Computed values

Within RPBE, Ge solute atom at the Σ3 (112) symmetric tilt grain boundary about [1-10] in fcc Rh (solute concentration at the boundary of 1 atom/0.71 nm²) (remark: the same calculation in r2SCAN missed its lab check) is found to have a segregation energy from a substitutional site in bulk Rh (negative if bound) (most stable site) of -0.31 eV.